Q: What does r²SCAN+rVV10 give for CsSbH (C2/m)?
A: The enthalpy of formation is -0.30 eV/atom.

Task: estimate the r2SCAN result for ZrBeSi (P63/mmc).
Answer: enthalpy of formation -0.78 eV/atom

Q: What does r2SCAN give for Ca2InTeO6 (P2_1/c)?
A: The enthalpy of formation is -2.17 eV/atom.

Q: What does r²SCAN+rVV10 give for KPbSb (Pnma)?
A: The enthalpy of formation is -0.40 eV/atom.

Task: estimate the HSE06 result for ZrTiRu3RhAlSi (R3m).
Answer: enthalpy of formation -1.13 eV/atom

Task: estimate the HSE06 result for PbLa2Ti4O12 (Amm2).
Answer: enthalpy of formation -3.13 eV/atom

Q: What does r²SCAN+rVV10 give for TlYS4 (I4/mcm)?
A: The enthalpy of formation is -1.15 eV/atom.

Task: estimate the PBEsol result for MgAlZr6N8 (P3m1).
Answer: enthalpy of formation -1.73 eV/atom